MACE-MPA-0 (machine-learned potential) predicts that HfGeO4 (hafnium germanate) (Cmmm) (-3.6% (100) biaxial strain) has a total energy per atom referenced to zero strain of 46.19 meV per atom and an avg. in-plane stress (+ = tension) of -19.72 GPa. PET-MAD-S 1.6+D3(BJ) (machine-learned potential) predicts that AgAlO2 (silver aluminate) (Pna21) ([010] axis strained uniaxially by +1%) has a total energy per atom referenced to zero strain of 0.414 meV per atom and an axial stress under uniaxial loading (tensile positive) of 1.035 GPa. rSCAN predicts that Ca2AuO2Cl (R-3m) (+1% biaxial strain in the (0001) plane) has a total energy per atom referenced to zero strain of 1.338 meV per atom and an avg. in-plane stress (+ = tension) of 1.285 GPa. BEEF-vdW gives Bi2Zn2Ba (I4/mmm) (uniaxially strained by +1.5% along [110], zero transverse strain) (remark: doubtful) a total energy per atom referenced to zero strain of 0.907 meV per atom. MACE-MPA-0 (machine-learned potential) predicts that Al2Ga3In2P7 (R3m) ([1-100] axis strained uniaxially by +1.5%) has a total energy per atom referenced to zero strain of 1.614 meV per atom and an axial stress under uniaxial loading (tensile positive) of 1.542 GPa. r2SCAN meta-GGA gives In2Ir2Ca (I4/mmm) (uniaxially strained by +3% along [001], zero transverse strain) (remark: doubtful) a total energy per atom referenced to zero strain of 10.58 meV per atom. r²SCAN+rVV10 predicts that alpha-carbon tetrafluoride (biaxially strained by +1.5% in the (001) plane, cell otherwise fixed) has a total energy per atom referenced to zero strain of 0.395 meV per atom and an avg. in-plane stress (+ = tension) of 0.332 GPa. rVV10 gives CdPb3SSe3 (Imm2) ([100] axis strained uniaxially by +1%) a total energy per atom referenced to zero strain of 0.505 meV per atom and an axial stress under uniaxial loading (tensile positive) of 0.572 GPa. DFT (PBEsol) gives low-temperature monoclinic barium bismuthate (P21/c) (+3.6% shear deformation between [010] and [100]) a total energy per atom referenced to zero strain of 3.524 meV per atom and a shear stress component of 1.878 GPa. PET-OMat-S+D3(BJ) (machine-learned potential) gives In5Al3P4Sb4 (R3m) (+1.6% biaxial strain in the (0001) plane, other dimensions held) a total energy per atom referenced to zero strain of 5.437 meV per atom and an avg. in-plane stress (+ = tension) of 1.888 GPa. PET-MAD-S 1.6 (machine-learned potential) predicts that MgLa2TaO6 (R-3) (-3% biaxial strain in the (11-20) plane, other dimensions held) has a total energy per atom referenced to zero strain of 26.91 meV per atom and an avg. in-plane stress (+ = tension) of -12.23 GPa. GFN1-xTB (tight binding) predicts that Ga4InP2As3 (Imm2) (-3% (001) biaxial strain) has a total energy per atom referenced to zero strain of 12.85 meV per atom and an avg. in-plane stress (+ = tension) of -3.014 GPa. PET-OMAD-S (machine-learned potential) gives AuNb8 (I4/mmm) (-1% (001) biaxial strain) a total energy per atom referenced to zero strain of 2.029 meV per atom and an avg. in-plane stress (+ = tension) of -1.884 GPa. PET-OMat-S (machine-learned potential) predicts that Sr2AlNbO6 (strontium aluminum niobate) (Fm-3m) (+0.75% (111) biaxial strain) has a total energy per atom referenced to zero strain of 1.476 meV per atom and an avg. in-plane stress (+ = tension) of 2.551 GPa. r2SCAN meta-GGA gives CoPSe (cobalt phosphoselenide) (P21/c) (biaxially strained by +2.4% in the (100) plane, cell otherwise fixed) (remark: doubtful: two programs disagree under PBEsol) a total energy per atom referenced to zero strain of 18.55 meV per atom. PET-OMat-S (machine-learned potential) gives Cr4Cu2CN (Pmm2) (+1.5% uniaxial strain along [001]) a total energy per atom referenced to zero strain of 1.306 meV per atom and an axial stress under uniaxial loading (tensile positive) of 2.588 GPa.